1. K2O6WZr [P4/mmm]: GGA-PBE softest optical mode frequency at q = 0 (negative if unstable) -261.9 1/cm
2. Al2O2Se [I4/mmm]: GGA-PBEsol softest optical mode frequency at q = 0 (negative if unstable) -87.63 1/cm
3. chalcopyrite AlCuTe2: GGA-PBE softest optical mode frequency at q = 0 (negative if unstable) 57.29 1/cm
4. Pb2SeTe [R-3m], +1% equibiaxial strain in (0001): GFN1-xTB (tight binding) softest optical mode frequency at q = 0 (negative if unstable) -52.05 1/cm
5. double perovskite MgO6Sr2W [I4/m], -2% equibiaxial strain in (001): GGA-PBE softest optical mode frequency at q = 0 (negative if unstable) 73.28 1/cm, average high-frequency dielectric constant 4.359, n_avg (long-wavelength limit, mean over directions) 2.088, double refraction (ne − no) 0.021
6. Ca2H6Zn [I4/mmm]: GGA-PBEsol softest optical mode frequency at q = 0 (negative if unstable) -117.7 1/cm
7. SiZr [Cmmm]: r²SCAN softest optical mode frequency at q = 0 (negative if unstable) 115.5 1/cm
8. Li2NbAsO6 [R3]: GGA-PBEsol softest optical mode frequency at q = 0 (negative if unstable) 162.5 1/cm
9. GaIn3 [Cmmm]: r²SCAN softest optical mode frequency at q = 0 (negative if unstable) 14.83 1/cm
10. GeO4Sn [Cmmm], +0.5% uniaxial deformation along [100]: rigid-ion Morse (force field) softest optical mode frequency at q = 0 (negative if unstable) 169.8 1/cm
11. TiWSe2 [P-3m1]: PET-OMat-S (machine-learned potential) softest optical mode frequency at q = 0 (negative if unstable) 121.3 1/cm
12. CaO6SrTa2 [I-42m]: MACE-MPA-0 (machine-learned potential) softest optical mode frequency at q = 0 (negative if unstable) -88.32 1/cm
13. MgCdZnO3 [P3m1], +1.5% uniaxial strain along [1-100]: CHGNet 0.3.0 (machine-learned potential) softest optical mode frequency at q = 0 (negative if unstable) 79.95 1/cm
14. Al2BGa2P5 [R3m]: PET-OMat-S+D3(BJ) (machine-learned potential) softest optical mode frequency at q = 0 (negative if unstable) 61.26 1/cm
15. CoFe2Pd [P4/mmm], -1.5% equibiaxial strain in (001): EAM (force field) softest optical mode frequency at q = 0 (negative if unstable) 122.3 1/cm
16. LaRu3Si2 [P6/mmm], +3% uniaxial deformation along [0001]: MACE-MPA-0 (machine-learned potential) softest optical mode frequency at q = 0 (negative if unstable) 56.14 1/cm
17. KBBF (BBe2F2KO3) [R32], -0.75% equibiaxial strain in (0001): GGA-PBE softest optical mode frequency at q = 0 (negative if unstable) 76.34 1/cm, average high-frequency dielectric constant 2.156, n_avg (long-wavelength limit, mean over directions) 1.468, double refraction (ne − no) -0.089 [measured: unstrained BBe2F2KO3 (R32): refractive index 1.41 (at 400 nm, along c), size of the birefringence 0.08 (single crystal, at 200 nm)]
18. CdI2, ultrathin sheet, +1% in-plane biaxial strain: GGA-PBEsol softest optical mode frequency at q = 0 (negative if unstable) 51.44 1/cm
19. InNiTi [Amm2]: SevenNet-l3i5 (machine-learned potential) softest optical mode frequency at q = 0 (negative if unstable) -60.10 1/cm
20. KBiF4 [R-3m]: r²SCAN softest optical mode frequency at q = 0 (negative if unstable) 70.89 1/cm
21. HfSeTe, sheet, +3% biaxial strain in its plane: MACE-MPA-0 (machine-learned potential) softest optical mode frequency at q = 0 (negative if unstable) 96.91 1/cm
22. t-HfO2, [100]–[001] shear strain: +3%: PET-OMAD-S (machine-learned potential) softest optical mode frequency at q = 0 (negative if unstable) 90.18 1/cm
23. O6RuSr2Zr [I4/m]: MACE-MPA-0 (machine-learned potential) softest optical mode frequency at q = 0 (negative if unstable) -44.31 1/cm
24. hexagonal GaP: GGA-PBE softest optical mode frequency at q = 0 (negative if unstable) 76.89 1/cm